Computed values

Calculations on an O atom (bonded to 2 Ga and 1 Zn; 3.48 Å from the defect) at interstitial H (charge -1; as a hydroxyl; nearest metals Zn at 2.3 Å, In at 2.6 Å, In at 2.7 Å, In at 2.8 Å and Ga at 2.9 Å) in low-density a-InGaZnO4 (ρ = 4.75 g/cm³) with HSE06 on r2SCAN geometries (remark: such values missed their lab check; a learned potential made the glass; metals trap two of the electrons, and in HSE06 such forms are almost never as stable as charge +1; includes a lasting rearrangement of the glass; the sign means little, as η is near 1) yield a ¹⁷O quadrupolar coupling constant C_Q of -5.39 MHz.